Q: What does RPBE//rev-vdW-DF2 give for NH3 adsorbed on Ru(0001) precovered with 0.6 cymene per nm² (1.59 nm² cell, cymene: p-cymene) (remark: the same calculation in rev-vdW-DF2 missed its lab check on clean surfaces; the clean surface's cell may differ in width)?
A: The adsorption energy difference from the bare surface (positive if weaker) is 0.16 eV.

Task: estimate the rev-vdW-DF2 on r2SCAN+rVV10 geometries result for single Mg atom on freestanding pristine monolayer 1H-MoSe2 (remark: the same calculation in r2SCAN+rVV10 missed its lab check; the saddle is unconfirmed).
Answer: energy at the top of the pass-through barrier, relative to the atom far from the sheet 3.28 eV

Task: estimate the HSE06 on r2SCAN geometries result for an O atom (bonded to 2 In and 1 Zn; 3.56 Å from the defect) at interstitial H (charge -1; as H on metal; nearest metals In at 1.8 Å, Ga at 1.8 Å, Zn at 2.8 Å, Ga at 3.0 Å and In at 3.1 Å) in In-Ga-Zn oxide (amorphous, 2:3:1 metal atomic ratio) (remark: such values missed their lab check; a learned potential made the glass; usually not the lowest form at this charge).
Answer: ¹⁷O quadrupolar coupling constant C_Q 3.42 MHz

Task: estimate the r2SCAN with half a core hole result for a random O atom in amorphous In-Ga-Zn oxide (In:Ga:Zn = 1:2:1) (defect-free) (remark: such values missed their lab check; a learned potential made the glass).
Answer: highest O K-edge XAS centroid among 32 sites (528–548 eV window, 1 eV broadening, aligned to the experimental peak of ZnO) 539.57 eV, 1σ(E_centroid) for O K-edge XAS over 32 sites 0.32 eV, O K-edge XANES centroid over 528–548 eV, mean of the 3 sites coordinated to 2 Ga and 1 Zn, with 1 eV broadening and energies calibrated to the measured ZnO peak 539.09 eV, O K-edge XANES centroid over 528–548 eV, mean of the 4 sites coordinated to 2 In and 1 Ga, with 1 eV broadening and energies calibrated to the measured ZnO peak 538.76 eV, O K-edge NEXAFS centroid position (528 to 548 eV, broadened by 1 eV, energy axis calibrated on the experimental ZnO peak, mean of the 4 absorbing sites with a first coordination shell of 2 In, 1 Ga and 1 Zn) 538.98 eV and O K-edge XANES centroid over 528–548 eV, mean of the 5 sites coordinated to 1 In and 2 Ga, with 1 eV broadening and energies calibrated to the measured ZnO peak 538.89 eV

Task: estimate the optB88-vdW//rev-vdW-DF2 result for an adlayer of atomic O on N/Ti-terminated TiN(100) (1.07 nm² cell) (remark: not checked against measurements; may be far too high, as forms that rebuild the surface were set aside).
Answer: E_form per adsorbate (mean, 7.5 nm⁻², O2(g) reference) -2.48 eV

Task: estimate the DFT (r2SCAN) result for an O atom (neighbours Ga at 1.89 Å (which has 5 O), In at 2.16 Å (5 O), In at 2.22 Å (6 O), In at 2.25 Å (5 O); 3.89 Å from the defect) at an O vacancy (charge +2; the missing O was bonded to 1 In and 2 Ga; nearest metals Ga at 2.1 Å, In at 2.3 Å, Ga at 2.8 Å, In at 3.4 Å and Ga at 3.4 Å) in amorphous InGaO_x (In/Ga = 3/1) (remark: such values missed their lab check; a learned potential made the glass; includes a lasting rearrangement of the glass).
Answer: ¹⁷O quadrupolar coupling constant C_Q -2.24 MHz and asymmetry ηQ of the quadrupole coupling tensor 0.56

Task: estimate the transition-state theory on rev-vdW-DF2//r2SCAN+rVV10 result for the reaction PH3(g) → PH2* + H* (dissociative adsorption; PH2 goes to the Ga atom and H to the P atom) at two bonded surface atoms (bare Ga and bare P) on In0.5Ga0.5P(110) surface without adsorbates (1.36 nm² surface cell) (remark: r2SCAN+rVV10 missed its lab check on barriers; one random arrangement of the alloy).
Answer: common logarithm of the barrier-crossing frequency per free site, in s⁻¹, from the gas at 1 Torr and 400 °C -1.1, common logarithm of the barrier-crossing frequency per free site, in s⁻¹, from the gas at 1 Torr and 550 °C -0.4, common logarithm of the barrier-crossing frequency per free site, in s⁻¹, from the gas at 1 Torr and 700 °C 0.1, log10 of the surface reaction rate constant in s⁻¹, starting from the adsorbed state, at 400 °C 4.4, log10 of the surface reaction rate constant in s⁻¹, starting from the adsorbed state, at 550 °C 5.8 and log10 of the surface reaction rate constant in s⁻¹, starting from the adsorbed state, at 700 °C 6.8

Task: estimate the DFT (r2SCAN) result for interstitial platinum (Pt_i) in alpha-quartz silicon dioxide in P3221 (M_tot = 1 μ_B at q = -1, M_tot = 0 μ_B at q = -2, metastable state at q = -1) (remark: one charge is never the lowest (negative U); this method missed its lab check).
Answer: trap level Et − Ev (−/2−) 3.56 eV and trap depth Ec − Et (−/2−) 3.04 eV